DFT results

| Compound | Space group | System | Theory | Remark | Result |
|---|---|---|---|---|---|
| TiNiSi2 | No. 123 | - | PBE | - | density of states within about 0.2 eV of the Fermi energy 0.478 states/eV per atom; mean carrier speed at the Fermi energy 4.082 10⁵ m/s |
| AuPd4In3 | P-6m2 | - | LDA | doubtful | density of states within about 0.2 eV of the Fermi energy 0.596 states/eV per atom |
| BaCd2Sb2 | No. 164 | - | PBE | doubtful | density of states within about 0.2 eV of the Fermi energy 0.045 states/eV per atom |
| CuMgSe2 | No. 160 | -2% uniaxial strain along [0001] | RPBE | - | density of states within about 0.2 eV of the Fermi energy 0.739 states/eV per atom; mean carrier speed at the Fermi energy 2.993 10⁵ m/s; strain energy 1.260 meV/atom; tension-positive uniaxial stress -0.910 GPa |
| ordered Ta0.5Nb0.5O2 | No. 65 | - | LDA (VWN) | - | density of states within about 0.2 eV of the Fermi energy 0.469 states/eV per atom |
| HfSnSe2Te2 | - | 2D sheet, +1.2% biaxial strain in its plane | PBE | doubtful | density of states within about 0.2 eV of the Fermi energy 0.204 states/eV per atom |
| Hf2VSe6 | - | sheet, -1.2% biaxial strain in its plane | WC | - | density of states within about 0.2 eV of the Fermi energy 0.487 states/eV per atom; near-EF spin polarization 74.18 %; maximum atom-resolved spin moment 1.117 Bohr magnetons |
| Ag3Zn | No. 221 | on the lattice of Hg3Zn | PBE | - | density of states within about 0.2 eV of the Fermi energy 0.308 states/eV per atom |
| Ba2TiVS6 | No. 164 | +1.5% biaxial strain in the (11-20) plane, other dimensions held | LDA | doubtful | density of states within about 0.2 eV of the Fermi energy 0.343 states/eV per atom |
| PdPtSbBi | No. 156 | +5.4% shear strain between [11-20] and [0001] | MS2 | - | density of states within about 0.2 eV of the Fermi energy 0.547 states/eV per atom; mean carrier speed at the Fermi energy 6.949 10⁵ m/s |
| TiZrPTe2 | - | 2D sheet, +4.8% uniaxial strain in its plane, at right angles to a shortest lattice vector, other dimensions held | PBEsol | - | density of states within about 0.2 eV of the Fermi energy 0.443 states/eV per atom; strain energy 17.76 meV/atom; uniaxial stress as force per unit width (positive for tension) 5.264 N/m |
| CoNiGeSi | No. 4 | - | rev-vdW-DF2 | - | density of states within about 0.2 eV of the Fermi energy 0.472 states/eV per atom |
| HfNb4C5 | No. 166 | +2.4% biaxial strain in the (0001) plane | PBE | doubtful | density of states within about 0.2 eV of the Fermi energy 0.243 states/eV per atom |
| VWCN | No. 160 | - | PW91 | - | density of states within about 0.2 eV of the Fermi energy 0.464 states/eV per atom; mean carrier speed at the Fermi energy 4.324 10⁵ m/s |
| Nb6BiSb | No. 200 | - | PBEsol | doubtful | density of states within about 0.2 eV of the Fermi energy 0.446 states/eV per atom |
| MnFeNi2 | Pmmm | +2% biaxial strain in the (100) plane, other dimensions held | PBEsol | - | density of states within about 0.2 eV of the Fermi energy 0.850 states/eV per atom; near-EF spin polarization -51.85 %; maximum atom-resolved spin moment 3.352 Bohr magnetons |
| InGaNAs | No. 160 | - | RPBE | doubtful | density of states within about 0.2 eV of the Fermi energy 0.303 states/eV per atom; mean carrier speed at the Fermi energy 3.560 10⁵ m/s |
| TiAuAg2 | No. 123 | - | PBEsol | - | density of states within about 0.2 eV of the Fermi energy 0.759 states/eV per atom; mean carrier speed at the Fermi energy 2.926 10⁵ m/s; near-EF spin polarization 26.70 %; maximum atom-resolved spin moment 0.589 Bohr magnetons |
| ZnGa2As2 | No. 65 | on the lattice of MgGa2As2 | r²SCAN | doubtful: the k-mesh, or the interpolation on it, may be too coarse | density of states within about 0.2 eV of the Fermi energy 0.399 states/eV per atom |
| CaCu2PbSe4 | I-4 | - | SCAN | doubtful | density of states within about 0.2 eV of the Fermi energy 0.286 states/eV per atom |
| TaTeSe | - | sheet, +2.4% uniaxial strain in its plane, at right angles to a shortest lattice vector, other dimensions held | PBEsol | - | density of states within about 0.2 eV of the Fermi energy 0.882 states/eV per atom; strain energy 5.296 meV/atom; uniaxial stress as force per unit width (positive for tension) 2.206 N/m |
| ZrSiCSn | No. 156 | - | PBE | doubtful: the cell's symmetry or starting geometry may have kept it from a lower structure | density of states within about 0.2 eV of the Fermi energy 0.543 states/eV per atom |
| NaLiMo2O4 | No. 12 | +1.6% biaxial strain in the (100) plane | LDA | - | density of states within about 0.2 eV of the Fermi energy 0.120 states/eV per atom |
| TaNbCo3Cu3 | No. 187 | -1.2% biaxial strain in the (11-20) plane | PBEsol | - | density of states within about 0.2 eV of the Fermi energy 0.835 states/eV per atom; strain energy 4.000 meV/atom; half-trace of the in-plane stress tensor (compression negative) -4.211 GPa |